aqueous [Mg(SO4)(OH)(H2O)4]⁻, octahedral, singlet, ligand bound by 1 sulfuryl O; ligand, in any protonation state: sulfate
functional: ωB97M-V/SMD//B3LYP-D4 with no outer waters
Wiberg bond index between Mg and the ligand's sulphuryl O: 0.12
Wiberg bond index (WBI) between Mg and the hydroxo ligand: 0.13
WBI_min(Mg–OH2): 0.07
largest Mg–O(water) Wiberg bond index: 0.09